[HSE06 ΔSCF on r²SCAN geometries] Si, substitutional Ge impurity paired with a substitutional Al impurity, charge -1, atom: Si with 3 Si at 2.34 Å and 1 Al at 2.41 Å, 2.4 Å from the defect (remark: such values missed their lab check; one k-point can split like atoms by about 0.3 eV; the frozen core may make Si's shifts 10 to 20% too large): core-level Si 2p binding-energy shift (relative to the perfect crystal) = -0.86 eV
[HSE] titanium on zirconium's site in a stack of monoclinic ZrO2(010) sandwiched between TiN(001) electrodes, interface 1, 2.0 Å from the electrode's outermost plane, site bonded to 1 N and 6 O, 9.2×10¹³ /cm² (remark: one site in one model; a hybrid's energy for a metal is a doubtful reference; not checked against measurements): formation energy at the electrode's Fermi level (against hcp Ti and hcp Zr) = 1.32 eV
[RPBE//rev-vdW-DF2] Al(N(CH3)2)2(acac) adsorbed on Al/Ir-terminated IrAl(110), acac: acetylacetonate (remark: the same calculation in rev-vdW-DF2 missed its lab check): adsorption energy (negative if bound) = 0.25 eV, formation energy (against Al(s), CH4(g), H2O(g), NH3(g) and H2(g)) = 9.11 eV
[optB88-vdW//rev-vdW-DF2] the reaction CCC(CH3)CO* → CCC(CH2)CO* + H* on Ru(10-15) (remark: the same calculation in rev-vdW-DF2 missed its lab check): activation barrier from the adsorbed reactant = 0.94 eV